{"formula": "ordered Hf0.25Zr0.25Ti0.5O2", "sg": "I-4, no. 82", "xc": "HSE06", "calculated direct band gap [eV]": 4.961}
{"formula": "TaVO5", "sg": "Pmm2, no. 25", "xc": "HSEsol", "calculated direct band gap [eV]": 2.523}
{"formula": "Ru4Ge3C", "sg": "R3, no. 146", "case": "uniaxial strain ∥ [0001]: +1.5%", "xc": "HSE06@PBE", "remark": "doubtful: the step to a band edge, which was taken from another method's bands, may not hold here", "calculated direct band gap [eV]": 0.564}
{"formula": "BaPbZr2O6", "sg": "P4/mmm, no. 123", "case": "under uniaxial strain of +1.6% in the [001] direction, other dimensions fixed", "xc": "HSE06@PBE", "calculated direct band gap [eV]": 4.731}
{"formula": "ordered SnGe0.5Si1.5N4", "sg": "Pm, no. 6", "case": "uniaxial strain ∥ [001]: +2.4%", "xc": "LDA", "calculated direct band gap [eV]": 1.919}
{"formula": "ordered Ba0.5Ca0.5TiO3", "sg": "P4mm, no. 99", "xc": "HSE06", "calculated direct band gap [eV]": 3.944}
{"formula": "ordered Sn0.5Ge0.5Se0.5Te0.5", "sg": "Pmn21, no. 31", "case": "biaxially strained by -1.5% in the (010) plane", "xc": "rev-vdW-DF2", "remark": "doubtful: the gap is so narrow that the bands may be crossed or inverted", "calculated direct band gap [eV]": 0.482}
{"formula": "TlBiSe2", "sg": "R-3m, no. 166", "xc": "PBEsol0", "calculated direct band gap [eV]": 1.073}
{"formula": "InAlO3", "sg": "R3c, no. 161", "case": "biaxially strained by +2% in the (0001) plane", "xc": "HSE06@PBE", "calculated direct band gap [eV]": 3.803}
{"formula": "NaBeSb", "sg": "P63/mmc, no. 194", "xc": "PBEsol+D3", "calculated direct band gap [eV]": 1.578}
{"formula": "PbF2", "sg": "P41212, no. 92", "observed": "PbF2 (cubic, Fm-3m): band gap = 5.0 eV", "xc": "HSE06@PBE", "calculated direct band gap [eV]": 5.571}
{"formula": "CaIrO3-type Ga2O3", "sg": "Cmcm", "observed": "Ga2O3 (β, C2/m): smallest direct gap = 4.9 eV (ARPES)", "xc": "HSE06@PBE", "calculated direct band gap [eV]": 3.122}
{"formula": "WS2", "sg": "P63/mmc", "case": "-2% biaxial strain in the (0001) plane", "observed": "unstrained WS2 (P63/mmc): smallest direct gap = 2.0 eV (300 K, A exciton transition energy, exciton binding not added)", "xc": "vdW-DF-cx", "calculated direct band gap [eV]": 2.168}
{"formula": "ordered Mg0.8Zn0.2O", "sg": "I4/m, no. 87", "xc": "HSE06@PBE", "calculated direct band gap [eV]": 5.322}
{"formula": "CdSnI4", "sg": "C2/m, no. 12", "xc": "HSE06@PBE", "calculated direct band gap [eV]": 2.773}
{"formula": "ZnSiO3 ilmenite", "xc": "GW (G0W0@PBE)", "calculated direct band gap [eV]": 6.319}
{"formula": "ordered PbSe0.6Te0.4", "sg": "C2/m, no. 12", "case": "biaxially strained by -2.4% in the (0001) plane", "xc": "PBEsol", "remark": "doubtful: the gap is so narrow that the bands may be crossed or inverted", "calculated direct band gap [eV]": 0.376}
{"formula": "In2AlAs3", "sg": "I-4m2, no. 119", "case": "-3.6% biaxial strain parallel to (110), zero out-of-plane strain", "xc": "HSE06@PBE", "calculated direct band gap [eV]": 1.108}
{"formula": "ordered Ga0.5Al0.5N", "sg": "P3m1, no. 156", "xc": "HSE06@PBE", "calculated direct band gap [eV]": 4.113}
{"formula": "ordered Cd0.5Zn0.5SnO3", "sg": "R3, no. 146", "case": "biaxially strained by -0.8% in the (0001) plane", "xc": "PBE", "calculated direct band gap [eV]": 1.226}
{"formula": "Mg3SeTe2", "sg": "P-3m1, no. 164", "xc": "LDA", "calculated direct band gap [eV]": 1.370}
{"formula": "RbGeBr2I", "sg": "P4/mmm", "xc": "PBEsol", "calculated direct band gap [eV]": 0.386}
{"formula": "Cs2LiSbI6", "sg": "Fm-3m, no. 225", "xc": "HSE06", "calculated direct band gap [eV]": 2.742}
{"formula": "WMo3S3Te5", "sg": "Pm", "case": "+1.6% biaxial strain in the (001) plane, other dimensions held", "xc": "r2SCAN", "calculated direct band gap [eV]": 0.864}
{"formula": "Li2NbBiO6", "sg": "R3", "xc": "HSE06@PBE", "calculated direct band gap [eV]": 2.862}
{"formula": "ordered Mg0.25Zn0.75S0.75Se0.25", "sg": "R3m, no. 160", "case": "uniaxial strain ∥ [1-100]: +1%", "xc": "mBJ", "calculated direct band gap [eV]": 3.132}
{"formula": "ordered MoSe0.5Te1.5", "sg": "P3m1, no. 156", "xc": "HSE06@PBE", "calculated direct band gap [eV]": 1.266}
{"formula": "InGe2SbS5", "case": "sheet", "xc": "GLLB-SC", "calculated direct band gap [eV]": 1.428}
{"formula": "TiO2", "sg": "P6222, no. 180", "case": "[1-100]–[11-20] shear strain: +4.5%", "observed": "unstrained TiO2 (anatase, I41/amd): smallest direct gap = 3.5 eV", "xc": "HSE06", "calculated direct band gap [eV]": 5.145}
{"formula": "Ga2AlPAs2", "sg": "P3m1, no. 156", "case": "biaxially strained by -1.5% in the (11-20) plane", "xc": "SCAN", "calculated direct band gap [eV]": 1.376}
{"formula": "thenardite (Na2SO4)", "case": "biaxially strained by +3% in the (001) plane", "xc": "AM05", "calculated direct band gap [eV]": 5.232}
{"formula": "ordered PbMgS1.75Se0.25", "sg": "Cm, no. 8", "case": "biaxially strained by +1% in the (100) plane", "xc": "HSE06@PBE", "calculated direct band gap [eV]": 2.270}